Simulation summary

ZrTiN(010) in C2/m, film 9.5 angstroms in thickness
functional: PBEsol
density of states within about 0.2 eV of the Fermi level: 0.855 states/eV per atom

Hf3Rh2PdGaAl2(010) in Amm2, film 12.4 angstroms in thickness
functional: PBEsol
density of states within about 0.2 eV of the Fermi level: 0.721 states/eV per atom

YNi2Al2(100) in I4/mmm, film 3.9 angstroms in thickness
functional: HSE06
density of states within about 0.2 eV of the Fermi level: 0.809 states/eV per atom

Pd2Sn3 in P63/mmc
functional: r2SCAN
density of states within about 0.2 eV of the Fermi level: 0.311 states/eV per atom

CaIn2Ir4Ge4, (001) film, about 13 Å thick (on the ordered crystal's own axes), with Pb for the outermost Ge
functional: PBEsol
density of states within about 0.2 eV of the Fermi level: 0.416 states/eV per atom

BaSr2Zn, (110) thin film, slab thickness of about 8 Å, surface indexed in the ordered cell
functional: r2SCAN
density of states within about 0.2 eV of the Fermi level: 1.174 states/eV per atom

CaPtAl in P4/nmm, (100) surface, 4.2 Å film
functional: AM05
remark: doubtful
density of states within about 0.2 eV of the Fermi level: 0.613 states/eV per atom

Fe5Si(101) in P4/mmm, film 10.6 angstroms in thickness
functional: PBEsol
density of states within about 0.2 eV of the Fermi level: 0.864 states/eV per atom
spin polarisation near the Fermi level: 7.14 %
largest spin moment on one atom: 2.850 μB

V5Ru2Fe(100) in I4/mmm, film 10.3 angstroms in thickness
functional: HSE06
density of states within about 0.2 eV of the Fermi level: 0.522 states/eV per atom

Ni5Ga4Al(110) in P4/mmm, film 6.1 angstroms in thickness
functional: r2SCAN
density of states within about 0.2 eV of the Fermi level: 0.577 states/eV per atom

Mn3B4(100) in Immm, film 7.3 angstroms in thickness
functional: HSE03
density of states within about 0.2 eV of the Fermi level: 0.257 states/eV per atom
spin polarisation near the Fermi level: -26.18 %
largest spin moment on one atom: 3.676 μB

Hf6FeNi(100) in I4/mmm, film 11.2 angstroms in thickness
functional: vdW-DF3-opt1
density of states within about 0.2 eV of the Fermi level: 1.031 states/eV per atom

La8AgCu2(110) in C2/m, film 5.0 angstroms in thickness
functional: r2SCAN
density of states within about 0.2 eV of the Fermi level: 1.647 states/eV per atom

La4RuAu in C2/c, (110) surface, 13.9 Å film
functional: HSE06
density of states within about 0.2 eV of the Fermi level: 0.758 states/eV per atom

HfZrO(11-20) in P3m1, film 6.5 angstroms in thickness
functional: r2SCAN
density of states within about 0.2 eV of the Fermi level: 0.694 states/eV per atom

Co2Si3(0001) in P-3m1, film 13.9 angstroms in thickness
functional: r2SCAN
density of states within about 0.2 eV of the Fermi level: 0.272 states/eV per atom
spin polarisation near the Fermi level: 41.71 %
largest spin moment on one atom: 0.491 μB

Sr3PdP4 in Immm, (100) surface, 11.5 Å film
functional: r²SCAN+SOC
density of states within about 0.2 eV of the Fermi level: 0.500 states/eV per atom

AuAg4Sn, (010) film, about 9 Å thick (on the ordered crystal's own axes), with Sb for the outermost Sn
functional: PBEsol
remark: doubtful
density of states within about 0.2 eV of the Fermi level: 0.375 states/eV per atom

CuIn(100) in I4/m, film 14.1 angstroms in thickness
functional: PBEsol
density of states within about 0.2 eV of the Fermi level: 0.369 states/eV per atom

NbWS4 in Cm, 2D sheet, 1-layer slab
functional: r²SCAN+rVV10
density of states within about 0.2 eV of the Fermi level: 0.406 states/eV per atom

MoRuNi(010) in P21/m, film 4.2 angstroms in thickness
functional: r2SCAN
density of states within about 0.2 eV of the Fermi level: 1.135 states/eV per atom

NbNi4 in Imma
functional: PBEsol
density of states within about 0.2 eV of the Fermi level: 0.535 states/eV per atom

SrLa2Cu6(10-10) in P6/mmm, film 6.4 angstroms in thickness
functional: HSE06
density of states within about 0.2 eV of the Fermi level: 0.648 states/eV per atom

Ru4FeIr4(101) in I4/mmm, film 3.4 angstroms in thickness
functional: HSE06
density of states within about 0.2 eV of the Fermi level: 0.556 states/eV per atom
spin polarisation near the Fermi level: 5.58 %
largest spin moment on one atom: 3.588 μB

TaMoS4 in Pmma, 2D sheet, 1-layer slab
functional: r²SCAN+D3(BJ)
density of states within about 0.2 eV of the Fermi level: 0.396 states/eV per atom

FeCo4 in I4/m
functional: r²SCAN-L
density of states within about 0.2 eV of the Fermi level: 0.824 states/eV per atom
spin polarisation near the Fermi level: -69.63 %
largest spin moment on one atom: 2.701 μB

Mg3La3PdIn2 in P-62m
functional: r²SCAN-L
density of states within about 0.2 eV of the Fermi level: 0.905 states/eV per atom

Au2Ag3 in R-3m
functional: LDA
density of states within about 0.2 eV of the Fermi level: 0.271 states/eV per atom
shear modulus (Hill average): 34.49 GPa
Young's modulus (Hill average): 96.45 GPa
elastic constant C11: 216.5 GPa
elastic constant C12: 137.3 GPa
elastic constant C13: 119.0 GPa

WIrRh in P21/m
functional: HSE06
density of states within about 0.2 eV of the Fermi level: 0.477 states/eV per atom

Cu5Al2(0001) in R-3m, film 14.3 angstroms in thickness
functional: PBEsol
density of states within about 0.2 eV of the Fermi level: 0.370 states/eV per atom

V3Ru4Zn(11-20) in R-3m, film 6.3 angstroms in thickness
functional: HISS
density of states within about 0.2 eV of the Fermi level: 0.457 states/eV per atom

CaLa4Y in P4/mmm
functional: r2SCAN
density of states within about 0.2 eV of the Fermi level: 1.324 states/eV per atom